Calculations on Cs₂PdSe₈ (cesium palladium selenide) in I4₁/acd with r²SCAN+rVV10 yield an average electron effective mass of 1.10 mₑ.
Calculations on Ga₂BaTeO₆ in C2/c with r²SCAN yield an average electron effective mass of 2.60 mₑ.
Calculations on AuScSnS₃ (gold scandium tin sulfide) in Cmcm with r²SCAN yield an average electron effective mass of 0.41 mₑ.
Calculations on Bi4SiSe7 in P-3m1 with r²SCAN+rVV10 yield an average electron effective mass of 0.22 mₑ.